First-principles data

1. NiZrS2 (Pnma): r²SCAN bulk over shear modulus 1.86, longitudinal sound speed 5.91 km/s, transverse sound speed 3.31 km/s, mean sound speed 3.68 km/s, Debye temperature 425 K, minimum lattice thermal conductivity 1.0 W/(m K)
2. Zn3In2F8 (No. 12): r2SCAN+rVV10 bulk over shear modulus 2.96, longitudinal sound speed 2.72 km/s, transverse sound speed 1.31 km/s, mean sound speed 1.48 km/s, Debye temperature 173 K, minimum lattice thermal conductivity 0.46 W/(m K)